Task: estimate the DFT (LDA) result for the (100) face of orthorhombic AuAl [Pnma] (thickness t = 15.5 Å) (remark: doubtful: it includes the strain energy of another functional's geometry).
Answer: E$_{surf}$ 1.39 J/m²

Task: estimate the DFT-PBEsol result for a neutral vacancy on the chlorine sublattice in orthorhombic Rb$_2$GeClBr$_3$ [Immm] (periodic cell with 35 atoms) (remark: doubtful).
Answer: total magnetic moment per cell 0.333 Bohr magnetons and maximum local spin moment 0.025 Bohr magnetons

Task: estimate the HISS result for Mo substituting for Cr (3-fold site) in Cr23C6 [Fm-3m] (1 in 23) (remark: doubtful: the cells may differ in a second way, such as a distortion that only some of them made, so their differences needn't come from the stated change).
Answer: DOS near E$_F$ (about ±0.4 eV) 0.380 states/eV per atom

Task: estimate the DFT (LDA) result for Tl2PtCl5Br [I4mm].
Answer: electron effective mass m* 0.64 m_0